Calculations on the etch step (*Si)2Si(OH)2 + HF(g) → (*Si)SiF(OH)2 + *SiH (HF breaking the Si-Si back bond; once the site has reacted with 1 H2O) on (2×1)-reconstructed Si(100) carrying one H on every dimer atom (lateral cell area of 1.18 nm²) with ωB97M-V//r2SCAN+rVV10 (remark: not checked against measurements) yield an E$_{ads}$ of the reactant prior to reaction (more negative = stronger binding) of -0.41 eV and a ΔE from the separated reactants to the product of -1.37 eV. Calculations on the etch step (*O)2Si(OH)2 + HCl(g) → (*O)SiCl(OH)2 + *OH (HCl breaking the Si-O back bond) on amorphous SiO2 with 4.1 OH per nm² (at a site where one Si atom starts bonded to O at 1.60, O at 1.63, O at 1.64, O at 1.64 Å, 1.45 nm² cell) with rev-vdW-DF2//r2SCAN+rVV10 (remark: not checked against measurements; one patch of a glass that a learned potential made; one site of one small amorphous model; the surface is metastable, as it has a lower form) yield an E$_{ads}$ of the reactant prior to reaction (more negative = stronger binding) of -0.30 eV, a ΔE from the separated reactants to the product of -0.01 eV and a best-site reaction energy, ΔE$_r$, with the separated reactants as the zero of energy of -0.13 eV.